| Formula | Symmetry | System | Method | Remark | Mean electron mass [electron masses] |
|---|---|---|---|---|---|
| W4S3Se4Te | Cm | -0.8% uniaxial strain along [010] | GFN1-xTB (tight binding) | doubtful | 0.60 |
| CdBaF4 | P4/mmm | - | r²SCAN | - | 0.52 |
| KRbH2 | P4/mmm | - | r²SCAN | - | 0.52 |
| Rh2O3 | R-3c | +1.5% biaxial strain in the (10-10) plane, other dimensions held | PBE | doubtful | 2.51 |
| PbCaTe2 | P4/mmm | (001) in-plane biaxial strain of +2.4%, no out-of-plane cell relaxation | LDA | - | 0.13 |
| InB6N7 | Fmm2 | - | r2SCAN+rVV10 | - | 0.50 |
| ZrP2S6 | Fdd2 | -1.2% (100) biaxial strain | PBE | doubtful | 1.77 |
| 2H-InAgO2 | P6_3/mmc | -3% (0001) biaxial strain | LDA | doubtful: the differences between the cells may be largely numerical noise or rounding | 0.30 |
| Al2Ga2GeO8 | C2/m | at 6 GPa | PBEsol | - | 0.35 |
| Ti3HfO8 | Cmmm | +0.75% (010) biaxial strain | GFN1-xTB (tight binding) | doubtful | 1.43 |
| SnGa4O8 | C2/m | - | PBEsol | - | 0.25 |
| GaInSc2O6 | R3 | uniaxial [0001] strain of -3%, laterally clamped | PBEsol | - | 0.40 |
| AsFeO3 | R3m | +4.5% shear strain between [1-100] and [0001] | PBE | doubtful | 4.45 |
| SnCdMgGeO6 | R3 | +1.5% (0001) biaxial strain | GLLB-SC | - | 0.28 |
| Zn2Cd2S3Se | Pm | - | PBEsol | - | 0.11 |
| GaScCu2O4 | P-3m1 | - | PBE | - | 0.47 |